Calculations on SiFI on CsCl-type RuSi(110) terminated by both Ru and Si with rev-vdW-DF2 yield a d(Si_ads–Ru_surf), shortest of 2.42 Å, a shortest bond from adsorbate Si to surface Si of 2.88 Å, a r(F–Si) within the adsorbate of 1.62 Å and a r(Si–I) within the adsorbate of 2.51 Å.
With rev-vdW-DF2, we obtain for SiI$_{4}$ on an otherwise clean Ru(0001) surface (coverage 0.99 per nm², reacted: split into Si (on Ru) and 4 × I (on Ru), 4 I-Si bonds opened) a length of the shortest adsorbate-to-surface Si-Ru bond of 2.32 Å.
Calculations on SiF$_{2}$/RuAl(110), clean surface (coverage 1.00 per nm², intact) with r2SCAN+rVV10 yield a length of the shortest adsorbate-to-surface Si-Ru bond of 2.36 Å and a largest adsorption-induced change in Si-F bond length of 0.008 Å.